DFT results

t-Hf0.5Zr0.5O2 (100) slab in vacuum (P42/nmc, 8 cation layers), Miller indices referred to a 3.6 × 3.6 × 5.2 Å cell, alternating Hf and Zr planes, under -3% biaxial strain, clean surfaces by r2SCAN+rVV10 (remark: not checked against measurements; the film left that phase as it relaxed, and what it became depends on the search) -> excess normal force per unit width per face along the 5.03 Å cell edge (positive in tension) -0.57 N/m, magnitude of the excess shear stress per face along the 5.03 Å cell edge 0.00 N/m